DFT results

TaC [Fm-3m], free-standing 0.79 nm diameter [110] nanowire, 14 atoms per repeat, as Ta7C7 | PBEsol on rescaled r2SCAN geometries (remark: not checked against measurements) | energy per atom relative to the bulk crystal at 0 K: 1.256 eV/atom | excess energy normalized by the nominal surface area at 0 K: 3.62 J/m^2
titanium [P6_3/mmc], free-standing [0001] nanowire (d = 0.58 nm), 7-atom repeat unit | RPBE on rescaled r2SCAN geometries (remark: not checked against measurements; partly reconstructed from the ideal cut) | energy per atom relative to the bulk crystal at 0 K: 1.505 eV/atom | excess energy normalized by the nominal surface area at 0 K: 1.97 J/m^2
Al3Ir [P6_3/mmc], free-standing [10-10] nanowire (d = 0.56 nm), Al9Ir3 per period, 12 atoms in total | r²SCAN (remark: not checked against measurements; partly reconstructed from the ideal cut) | energy per atom relative to the bulk crystal at 0 K: 1.245 eV/atom | excess energy normalized by the nominal surface area at 0 K: 1.83 J/m^2